Compound & Symmetry & Functional & Result \\
\hline
orthorhombic SnAuMgSc & #47 & DFT (r2SCAN) & ⟨q$_{Bader}$⟩(Sc) 1.48 e; ⟨q$_{Bader}$⟩(Mg) 1.54 e; ⟨q$_{Bader}$⟩(Au) -1.83 e; ⟨q$_{Bader}$⟩(Sn) -1.19 e \\
Ba3NdIrO6 & R-3c & DFT (r2SCAN) & formation energy from the elements -2.63 eV atom⁻¹ \\